Calculated properties

When O interstitial near the amorphous Al₂O₃/amorphous In₃GaZn₂O₈ interface (1.4 Å from interface 2 inside amorphous Al₂O₃, coordinated by 1 Al + 2 O in the +2 charge state and by 3 Al + 1 In in the -2 state) is calculated with HSE06 hybrid DFT (remark: one site in one model; this method missed its lab check), the isotropic O-17 hyperfine coupling of the atom with the most spin (charge state +1) is -53.3 MHz.
We ran HSE06 hybrid DFT on V_O with NH added near the interface of m-HfO₂(001) on a-SiO₂ (0.2 Å from interface 1, on the monoclinic HfO₂ side) (remark: one site in one model; this method missed its lab check) and found that its isotropic O-17 hyperfine coupling of the atom with the most spin (charge state +1) is -43.9 MHz.
We ran HSE06 hybrid DFT on O interstitial near the amorphous HfO₂/amorphous In₂O₃ interface (2.9 Å deep in a-In₂O₃ from interface 2, 1 Hf + 2 In bonded in charge state +1, 4 In bonded in charge state -2) (remark: one site in one model; the defect moves or rebonds away from this site; a charge may be bound only by the small cell; this method missed its lab check) and found that its isotropic O-17 hyperfine coupling of the atom with the most spin (charge state +1) is -53.9 MHz.